- orthorhombic intermetallic YCu2Ag2Zn2 (space group Imm2): GAM formation energy from the elements -0.06 eV per atom
- CsO4I (space group F-43m): HSE06 lowest ω_opt(Γ) (< 0 if imaginary) -85.47 cm⁻¹
- tetragonal intermetallic Sc2MgZn (space group P4/mmm): HSE06 D(E) averaged from about 0.2 eV below to about 0.2 eV above EF 0.641 states/eV per atom
- monoclinic cadmium magnesium zinc telluride CdMgZnTe3 (space group Cc): PBEsol formation energy from the elements -0.53 eV per atom
- tetragonal C2HgN2 (space group I-42d): HSEsol theoretical direct band gap 6.160 eV
- tetragonal intermetallic NbCu (space group P4/mmm), keeping the NbPt lattice: LDA D(E) averaged from about 0.2 eV below to about 0.2 eV above EF 0.978 states/eV per atom, Fermi velocity averaged over the Fermi surface 4.788 10⁵ m/s
- trigonal AlSiCN (space group P3m1): PBEsol on HSE06 bands+SOC electron mobility (directional average, 300 K) 404.6 cm² V⁻¹ s⁻¹, electron mobility in the ab plane at 300 K 370.2 cm² V⁻¹ s⁻¹, electron mobility parallel to c at 300 K 473.3 cm² V⁻¹ s⁻¹, μn (∥ stress, 300 K) 370.2 cm² V⁻¹ s⁻¹, average electron mobility perpendicular to the stress at 300 K 421.8 cm² V⁻¹ s⁻¹, hole mobility μh at 300 K (averaged over directions) 80.97 cm² V⁻¹ s⁻¹
- hexagonal V4C2PS (space group P-6m2): r2SCAN electron-phonon resistivity at 300 K 35.3 μΩ·cm
- trigonal Sn4Hg2Se5Te (space group P3m1): LDA formation energy from the elements -0.27 eV per atom
- tetragonal lead gallium aluminum selenide PbGaAlSe4 (space group P4/nbm), keeping the PbGaAlS4 lattice: HSE06 theoretical VBM–CBM gap 1.74 eV
- monoclinic ThLi2GeSe4 (space group P2/m): PET-MAD-S 1.6 (machine-learned potential) formation energy from the elements -1.35 eV per atom
- tetragonal intermetallic SrHg2Al2 (space group I4/mmm): HSE06 D(E) averaged from about 0.2 eV below to about 0.2 eV above EF 0.314 states/eV per atom
- tetragonal intermetallic Ti3NbPd2 (space group P4/mmm): BEEF-vdW formation energy from the elements -0.33 eV per atom
- orthorhombic calcium magnesium carbide Ca3MgC8 (space group Immm): r2SCAN average distance between Ca and its 2 nearest neighbours 2.454 Å
- hexagonal Ti4C2SbTe (space group P-6m2): PBEsol (remark: doubtful: the average over energy may be far from the value at the Fermi level itself, and can even change the other way) D(E) averaged from about 0.2 eV below to about 0.2 eV above EF 0.539 states/eV per atom
- rhombohedral barium calcium telluride BaCaTe2 (space group R-3m): LDA theoretical VBM–CBM gap 1.13 eV
- monoclinic gadolinium copper silver oxide Gd3Cu2AgO6 (space group C2/m): r2SCAN isotropic aggregate VP 4.859 km/s, isotropic aggregate VS 2.133 km/s, θD^el 282.1 K
- Ba2CdIn2O6 (space group C2/m): HSE06 theoretical VBM–CBM gap 2.53 eV
- rhombohedral Hg5S4Se (space group R3m): TPSS (remark: doubtful: it includes the strain energy of another functional's geometry) formation energy from the elements -0.11 eV per atom
- Sc3Ni2Hg (space group P4/mmm): SevenNet-l3i5 (machine-learned potential) bulk elastic modulus 98 GPa
- tetragonal intermetallic Mg6LaTi (space group P4/mmm): PBEsol (remark: not the ground state) θD^el 356.2 K
- cubic barium zirconium titanium oxide Ba2ZrTiO6 (space group Fm-3m), uniaxial strain ∥ [111]: +1.5%: rigid-ion Morse (force field) energy relative to the unstrained structure 2.474 meV/atom, σ (uniaxial, tension positive) 3.852 GPa
- tetragonal titanium(IV) sulfide (TiS2) (space group P42/mnm), under 2 GPa: HISS lowest ω_opt(Γ) (< 0 if imaginary) 32.75 cm⁻¹
- hexagonal ruthenium monoboride (RuB) (space group P63/mmc): RPA@r2SCAN formation energy from the elements -0.25 eV per atom